Formula; Symmetry; System; Functional; Minimum Si–C distance at maximum stress among atoms that are neighbors in the unstrained crystal [Å]; d_max(Si–C) at peak stress over pairs that are neighbors at zero strain [Å]
carborundum; No. 186; WZ, (10-10)[-12-10] shear loading, other σij = 0; r²SCAN; 1.82; 1.99